First-principles data

We ran DFT (PBEsol) on HfZrO4 (P21/c) and found that its ΔE relative to C2/m is 7.92 meV atom⁻¹.

We ran SevenNet-l3i5 (machine-learned potential) on ordered Mg0.5Zn0.5O (R-3m) and found that its ΔE relative to C2/m is 2.27 meV atom⁻¹.

When Al2O3 (R3m) is calculated with PBE+D3(BJ) (remark: doubtful: it includes the strain energy of another functional's geometry), the ΔE relative to C2/m is 72.33 meV atom⁻¹.

When AlTaO4 (I41md) is calculated with DFT (PBEsol), the ΔE relative to C2/m is 36.20 meV atom⁻¹.

We ran PET-OMAD-S (machine-learned potential) on BiI (P6_3/mmc) (remark: doubtful: it includes the strain energy of another functional's geometry) and found that its ΔE relative to C2/m is 709.7 meV atom⁻¹.

We ran SevenNet-l3i5+D3(BJ) (machine-learned potential) on ordered Mg0.75Zn0.25O (Pm-3m) and found that its ΔE relative to C2/m is 0.87 meV atom⁻¹.

When Te (Pmma) is calculated with PET-OMat-S (machine-learned potential), the ΔE relative to C2/m is -0.27 meV atom⁻¹.

We ran DFT (PBEsol) on post-perovskite MgGeO3 (Cmcm) and found that its ΔE relative to C2/m is 9.22 meV atom⁻¹.

We ran DFT-LDA on LiNbO3-type TiZnO3 (R3c) (remark: doubtful: it includes the strain energy of another functional's geometry) and found that its ΔE relative to C2/m is -97.23 meV atom⁻¹.

When double perovskite TaInSr2O6 is calculated with DFT-LDA (remark: doubtful: it includes the strain energy of another functional's geometry), the ΔE relative to C2/m is -5.51 meV atom⁻¹.

We ran MACE-MPA-0 (machine-learned potential) on Se (Pm-3m) (remark: doubtful: it includes the strain energy of another functional's geometry) and found that its ΔE relative to C2/m is -16.91 meV atom⁻¹.

We ran MACE-MPA-0 (machine-learned potential) on FeNi (R-3m) and found that its ΔE relative to C2/m is 34.91 meV atom⁻¹.

When InNa (Pm-3m) is calculated with DFT-LDA (remark: doubtful: it includes the strain energy of another functional's geometry), the ΔE relative to C2/m is 24.90 meV atom⁻¹.

When Bi (Im-3m) is calculated with DFT (PBEsol) (remark: doubtful: it includes the strain energy of another functional's geometry), the ΔE relative to C2/m is 52.67 meV atom⁻¹.